## V4CNS2 (P-3m1)
r²SCAN results
states at the Fermi level: 0.94 per eV per atom

## IrPdZnIn (F-43m)
r²SCAN results
states at the Fermi level: 0.42 per eV per atom

## Rh2Ir (Immm, orthorhombic)
r²SCAN results
states at the Fermi level: 1.04 per eV per atom

## BaSrFeO4 (Cmcm, orthorhombic)
r2SCAN+U results
states at the Fermi level: 0.081 per eV per atom

## RhCuZnGa (Pmmm, orthorhombic)
r²SCAN results
states at the Fermi level: 0.51 per eV per atom

## CuAl (P212121, orthorhombic)
r²SCAN results
states at the Fermi level: 0.25 per eV per atom

## Fe3Ru (P4/mmm, tetragonal)
r²SCAN results
states at the Fermi level: 0.70 per eV per atom

## LaPd4In2Ga (R-3m, rhombohedral)
r²SCAN results
states at the Fermi level: 0.48 per eV per atom

## KNa2Hg4 (I4/mmm, tetragonal)
r²SCAN results
states at the Fermi level: 0.37 per eV per atom

## Y8GaSe4S3 (R-3m, rhombohedral)
r²SCAN results
states at the Fermi level: 0.26 per eV per atom

## CaLa5Zn4 (P4/mmm, tetragonal)
r²SCAN results
states at the Fermi level: 0.89 per eV per atom

## Ca3PtN (Pnma)
r²SCAN results
states at the Fermi level: 0.52 per eV per atom

## NiCoAs2S2 (P21)
r²SCAN results
states at the Fermi level: 0.21 per eV per atom

## LaNiSb (P-6m2, hexagonal)
r²SCAN results
states at the Fermi level: 0.55 per eV per atom

## MgAg2Ga (P4/mmm, tetragonal)
r²SCAN results
states at the Fermi level: 0.25 per eV per atom

## LuPdIn (P-62m, hexagonal)
r²SCAN results
states at the Fermi level: 0.70 per eV per atom

## SrYS2 (P4/mmm, tetragonal)
r²SCAN results
states at the Fermi level: 0.29 per eV per atom

## CoRuP (P4/nmm, tetragonal)
r²SCAN results
states at the Fermi level: 0.29 per eV per atom

## Hf4TaC5 (R-3m, rhombohedral)
r²SCAN results
states at the Fermi level: 0.18 per eV per atom

## Sc4Zn2GaAl (R-3m, rhombohedral)
r²SCAN results
states at the Fermi level: 0.61 per eV per atom

## ZrTiB4 (Immm, orthorhombic)
r²SCAN results
states at the Fermi level: 0.11 per eV per atom

## Sr3Zn3Si2 (Cmcm, orthorhombic)
r²SCAN results
states at the Fermi level: 0.44 per eV per atom

## Mo2Ga3Al4 (C2/m, monoclinic)
r²SCAN results
states at the Fermi level: 0.30 per eV per atom

## Ba2CaPd4Sb3 (P-4m2)
r2SCAN+rVV10 results
states at the Fermi level: 0.48 per eV per atom